Computed values

| Crystal | Symmetry | Case | Theory | Result | experiment |
|---|---|---|---|---|---|
| trigonal RaSb$_2$O$_6$ | P-31m | (0001) plane strained biaxially by +3% | PBEsol | energy relative to the unstrained cell 21.19 meV/atom; mean in-plane stress, positive in tension 6.940 GPa | - |
| orthorhombic B$_3$AlN$_4$ | Amm2 | - | PET-OMat-S (machine-learned potential) | shear modulus (Hill average) 207.2 GPa; Young's modulus (Hill average) 504.1 GPa; Poisson's ratio (Hill average) 0.216; Vickers hardness (empirical estimate) 31.30 GPa; longitudinal speed of sound in a polycrystal 13.05 km/s; transverse speed of sound in a polycrystal 7.857 km/s | - |
| Zn3Pd2Ce | P6/mmm, #191 | cell parameters taken from CeFe2Zn3 | r2SCAN | density of states within about 0.4 eV of the Fermi level 1.061 states/eV per atom; spin polarisation near the Fermi level 47.25 %; largest spin moment on one atom 0.779 μB | - |
| In3TeSeS2 | P-1, #2 | P-1 site ordering, fraction of unlike pairs = 80% | LDA | density of states within about 0.4 eV of the Fermi level 0.220 states/eV per atom | - |
| TiSeS4 | P2/m | -3.6% biaxial strain in the (100) plane | LDA | calculated smallest direct gap 0.476 eV | - |
| Mo2Re2S5TeSe2 | Pm | +1.5% uniaxial strain along [100], other dimensions held | rVV10 | density of states within about 0.4 eV of the Fermi level 0.470 states/eV per atom; energy relative to the unstrained cell 1.804 meV/atom; uniaxial stress, positive in tension 1.776 GPa | - |
| rhombohedral PbLaPSe | R3m | - | MACE-MPA-0+D3(BJ) (machine-learned potential) | energy of formation -1.07 eV/atom | - |
| orthorhombic Fe$_5$Pt$_4$Ni | Pmmm | - | HSE06 | calculated band gap 0.00 eV | - |
| trigonal Ni$_5$Cu$_7$ | P3m1 | (0001) plane strained biaxially by +1.2% | PBEsol | strain normal to the (0001) plane -0.777 % | - |
| tetragonal EuOBr (europium oxybromide) | P4/nmm | under uniaxial strain of +2.4% in the [001] direction | rev-vdW-DF2 | density of states within about 0.2 eV of the Fermi level 1.821 states/eV per atom; spin polarisation near the Fermi level 100 %; largest spin moment on one atom 6.086 μB; energy relative to the unstrained cell -0.007 meV/atom; uniaxial stress, positive in tension 0.205 GPa | - |
| orthorhombic ordered Mg$_{0.5}$Hg$_{0.5}$Te | Pmn2$_1$ | - | r2SCAN | energy relative to the I-42d order -2.543 meV/atom | - |
| Nb3CrAl2B2 | P3m1 | - | PET-OMat-S (machine-learned potential) | lowest optical phonon at the zone centre (negative if imaginary) 87.52 cm⁻¹ | - |
| tetragonal SrPt$_2$AlGe | P4/nmm | lattice fixed to that of SrPt$_2$SnGe | r2SCAN+SOC | calculated band gap 0.00 eV | - |
| trigonal Zn$_6$TeS$_5$ | P31m | - | WC | mean electron mass 0.16 m_e | - |
| trigonal InAlPAs | P3m1 | - | PET-OMat-S (machine-learned potential) | elastic constant C44 28.02 GPa; Poisson's ratio (Hill average) 0.274; Vickers hardness (empirical estimate) 4.937 GPa; longitudinal speed of sound in a polycrystal 5.046 km/s; transverse speed of sound in a polycrystal 2.814 km/s; elastic Debye temperature 319.4 K | - |
| kesterite Cu2ZnSiS4 | I-4 | on the lattice of Cu2ZnGeS4 | PBEsol | elastic Debye temperature 390.5 K | - |
| tetragonal EuSrTi$_2$O$_6$ | I-42m | P = 4 GPa | PBEsol | density of states within about 0.2 eV of the Fermi level 1.039 states/eV per atom; spin polarisation near the Fermi level 86.67 %; largest spin moment on one atom 6.424 μB | - |
| rhombohedral CrAs$_2$Se$_6$ | R3 | +2.4% biaxial (0001) strain at constant perpendicular cell length | HSEsol | net moment 0.22 μB/atom | - |
| hexagonal PbTe (lead telluride) | P6$_3$/mmc | under uniaxial strain of -2% in the [0001] direction | HSE06 | calculated band gap 0.17 eV | unstrained PbTe (phase not stated): band gap = 0.3 eV (298 K, from conductivity slope or optical absorption edge, not stated which) |
| Mg2CuGaSe4 | I-4 | at 6 GPa | PBEsol | hole mass (harmonic mean over directions) 0.447 m_e | - |
| Ga4Al4Te3SeS4 | P3m1 | -4.5% uniaxial strain along [11-20] | HSE06+D3 | calculated band gap 1.09 eV | - |
| trigonal Al$_2$BN$_2$Sb | P3m1 | - | LDA | density of states within about 0.4 eV of the Fermi level 0.116 states/eV per atom | - |
| monoclinic LiAuH$_2$S$_2$ | Pm | - | PET-OMAD-S (machine-learned potential) | volume 15.4 Å³/atom | - |
| BaRuPtO6 | P312 | - | HSE06 | largest spin moment on one atom 1.735 μB | - |